When MnCo$_{2}$Ga$_{3}$ [No. 123] is calculated with DFT (PBEsol), the length of lattice vector a is 2.773 Å, the c-axis lattice parameter is 9.259 Å, the calculated density is 8.905 g/cm³, the average nearest-neighbor distance is 2.477 Å and the smallest interatomic separation is 2.453 Å.
When Si replacing Ge in Ni$_{2}$GeO$_{4}$ [No. 141] (site fraction 1/4) is calculated with DFT (r2SCAN), the length of lattice vector a is 5.785 Å, the c-axis lattice parameter is 8.184 Å, the average distance from the dopant site to its 4 nearest neighbors is 1.663 Å and the relative change in volume per atom is -1.617 %.
We ran r2SCAN+D3(BJ) on SbTe [P-3m1] and found that its length of lattice vector a is 4.301 Å and its c-axis lattice parameter is 23.99 Å. When it is measured, a = 4.26, c = 23.9 Å (BiSe type).
We ran DFT (r2SCAN) on Sr$_{2}$Pt$_{3}$Al$_{4}$Ge [No. 115] and found that its length of lattice vector a is 4.371 Å and its c-axis lattice parameter is 10.46 Å.
We ran DFT (r2SCAN) on Ga replacing Pt (site 1 of 2) in D024 TiPt$_{3}$ (site fraction 1/24) and found that its length of lattice vector a is 5.544 Å, its c-axis lattice parameter is 9.072 Å, its average distance from the dopant site to its 12 nearest neighbors is 2.766 Å and its relative change in volume per atom is 0.008 %.
When La4BiAs2Te [P2/m] is calculated with DFT (r2SCAN), the length of lattice vector a is 7.774 Å, the cell parameter along the b axis is 4.493 Å and the c-axis lattice parameter is 7.885 Å.
We ran DFT (r2SCAN) on Rh2NiAl3 [P2/m] (remark: doubtful: the cells may differ in a second way, such as a distortion that only some of them made, so their differences needn't come from the stated change) and found that its length of lattice vector a is 4.209 Å and its c-axis lattice parameter is 6.501 Å.
When substitutional Pd (site 1 of 2) in Cu [No. 12] (site fraction 1/27) is calculated with DFT (r2SCAN), the length of lattice vector a is 4.390 Å, the cell parameter along the b axis is 2.536 Å, the c-axis lattice parameter is 6.423 Å, the average distance from the dopant site to its 12 nearest neighbors is 2.572 Å and the relative change in volume per atom is 1.386 %.
We ran DFT (r2SCAN) on Ca$_{2}$La$_{4}$As$_{3}$N$_{2}$ [No. 139] and found that its length of lattice vector a is 4.864 Å and its c-axis lattice parameter is 24.14 Å.
We ran r2SCAN+D3(BJ) on Ir replacing Se (site 2 of 2) in 2H ε-GaSe (dopant: Ir, 6.25%) and found that its length of lattice vector a is 3.769 Å, its c-axis lattice parameter is 15.28 Å, its average distance from the dopant site to its 3 nearest neighbors is 2.372 Å and its relative change in volume per atom is -4.128 %.
When MoNiCuAl [No. 99] is calculated with DFT (PBEsol), the length of lattice vector a is 2.706 Å and the c-axis lattice parameter is 6.872 Å.
We ran DFT (r2SCAN) on Cd substituting for Y in Y2C3N6 [C2/m] (1 in 8) and found that its length of lattice vector a is 14.40 Å, its cell parameter along the b axis is 3.750 Å, its c-axis lattice parameter is 5.235 Å, its average distance from the dopant site to its 7 nearest neighbors is 2.477 Å and its relative change in volume per atom is 0.154 %.
We ran DFT (r2SCAN) on K$_{2}$LaYO$_{4}$ [No. 10] and found that its length of lattice vector a is 6.224 Å, its cell parameter along the b axis is 3.583 Å and its c-axis lattice parameter is 6.545 Å.
We ran DFT (PBEsol) on TiAl3 [I4/mmm] and found that its length of lattice vector a is 3.845 Å and its c-axis lattice parameter is 33.57 Å.
We ran DFT (PBEsol) on HfZrO$_{4}$ [No. 115] (ε$_{biaxial}$ = +1.2%, strain plane (001)) and found that its length of lattice vector a is 3.612 Å and its c-axis lattice parameter is 5.130 Å.
We ran DFT (r2SCAN) on S replacing As in B$_{4}$PAsSb$_{2}$ [No. 25] (site fraction 1/8) and found that its length of lattice vector a is 3.502 Å, its cell parameter along the b axis is 3.510 Å, its c-axis lattice parameter is 9.877 Å, its average distance from the dopant site to its 4 nearest neighbors is 2.066 Å and its relative change in volume per atom is -0.497 %.